K3ReH6 (Fm-3m), (110) surface, 6.0 Å film
functional: PBEsol
remark: doubtful
largest single-site spin moment (m$_{max}$): 1.152 μB

Nb2WCrC2 (P4mm), neutral Cr vacancy, 24-atom cell, from the pure elements
functional: HSE06
remark: doubtful: it includes the strain energy of another functional's geometry
energy of formation: 1.9 eV

triclinic Ca$_{2}$Mn$_{2}$O$_{2}$SSe (P1), V$_{O}$[0] defect (site 2 of 2), 32 atoms per supercell, pure elements as reference
functional: r2SCAN
energy of formation: 5.4 eV

Zn6S5Se (C2), (100) surface, 11.5 Å film
functional: Stillinger-Weber (force field)
specific surface energy: 1.2 J/m^2